gaseous SnMe3(OH), name: hydroxotrimethyltin by B2GP-PLYP-D3(BJ)//ωB97X-D3(BJ) (remark: not checked against measurements) -> vertical ionization energy 9.53 eV, adiabatic ionization potential 8.78 eV
gaseous Ru(dmbd)(CO), name: carbonyl(2,3-dimethylbutadiene)ruthenium by PBE0-D3(BJ)//ωB97X-D3(BJ) (remark: not checked against measurements) -> vertical ionization energy 7.27 eV, adiabatic ionization potential 6.71 eV, vertical first electron affinity 0.45 eV, adiabatic electron affinity 0.77 eV, anion VDE 0.99 eV
gaseous InMe3(NH3), name: amminetrimethylindium by r²SCAN-D4//ωB97X-D3(BJ) (remark: not checked against measurements) -> vertical ionization energy 8.03 eV, adiabatic ionization potential 7.19 eV
gaseous ZrF4(OH2), name: aquatetrafluorozirconium by r²SCAN-D4//ωB97X-D3(BJ) (remark: not checked against measurements) -> vertical ionization energy 12.54 eV, vertical first electron affinity 0.16 eV, adiabatic electron affinity (AEA) with the anion as a loose complex of fragments 0.36 eV, anion vertical detachment energy (anion consists of loosely bound fragments) 2.34 eV
gaseous [TaCl5]2, name: tantalum pentachloride dimer by ωB97M-V//ωB97X-D3(BJ) (remark: not checked against measurements) -> vertical ionization energy 11.07 eV, adiabatic ionization potential 9.85 eV, vertical first electron affinity 2.94 eV, adiabatic electron affinity 3.29 eV, anion VDE 3.65 eV
gaseous TaHF3, name: trifluorohydridotantalum by PBE0-D3(BJ)//ωB97X-D3(BJ) (remark: not checked against measurements) -> vertical ionization energy 8.55 eV, adiabatic ionization potential 7.65 eV, vertical first electron affinity 0.46 eV, adiabatic electron affinity 1.06 eV, anion VDE 1.92 eV
gaseous Al(SiMe3)Cl2, name: dichloro(trimethylsilyl)aluminium by r²SCAN-D4//ωB97X-D3(BJ) (remark: not checked against measurements) -> vertical ionization energy 9.01 eV, adiabatic ionization potential 8.25 eV, vertical first electron affinity 0.31 eV, adiabatic electron affinity 1.11 eV, anion VDE 1.99 eV
gaseous ReOF, name: fluorooxorhenium by r²SCAN-D4//ωB97X-D3(BJ) (remark: not checked against measurements) -> vertical ionization energy 9.08 eV, adiabatic ionization potential 9.03 eV, vertical first electron affinity 1.82 eV, adiabatic electron affinity 2.07 eV, anion VDE 2.24 eV